GGA-PBEsol predicts that Ca$_2$Pt$_2$Ga in Immm, no. 71 (on the lattice of Ca2Pt2Sn) has a frequency of the lowest Γ-point optical mode (negative values denote imaginary frequencies) of 68.52 cm⁻¹, an EPC constant λ of 0.330 and an electron MFP at 300 K of 9.052 nm.
PET-OMat-S (machine-learned potential) predicts that LiTaOsSn in F-43m has a compression modulus of 177 GPa.
HSE predicts that LaPd$_2$Si in R-3m, no. 166 has a stiffness matrix element C13 of 79.45 GPa, a stiffness matrix element C33 of 129.7 GPa, a stiffness matrix element C44 of 13.66 GPa, a Poisson's ratio (Voigt–Reuss–Hill average) of 0.394, a longitudinal sound velocity v$_l$ (polycrystalline) of 4.144 km s⁻¹ and a polycrystalline transverse sound velocity of 1.732 km s⁻¹.
r²SCAN predicts that CdIn2SiN4 in I-42m has a frequency of the lowest Γ-point optical mode (negative values denote imaginary frequencies) of 121.7 cm⁻¹.
GGA-PBEsol predicts that Ni$_2$SnPbO$_6$ in R3, no. 146 has a DOS within ~0.4 eV of E$_F$ of 0.418 states/eV per atom, a spin polarization near E$_F$ of 4.87 %, an ω$_{max}$(Γ) of the simulation cell of 551.8 cm⁻¹ and a largest local spin magnetic moment μ$_{spin}$ of 1.525 μB.
r²SCAN gives BeZn$_4$S$_2$Se$_3$ in R3m, no. 160 a frequency of the lowest Γ-point optical mode (negative values denote imaginary frequencies) of 42.10 cm⁻¹.
HSE predicts that In$_3$AlP$_3$Sb in Pmm2, no. 25 has a distance from In to its farthest first-shell neighbor of 2.777 Å.
r²SCAN predicts that Ca2CdSO6 in R-3 has an effective mass of electrons of 0.48 m_0.